Calculated properties

| Formula | Space group | Functional | Remark | ΔH_mix relative to Ag2HgSiSeTe3 (Cm) and Na2HgSiSeTe3 (Cm) [meV atom⁻¹] |
|---|---|---|---|---|
| NaAgHgSiSeTe3 | P1 | DFT (LDA) | doubtful: the cell and its end members may not have kept one structure | 9.394 |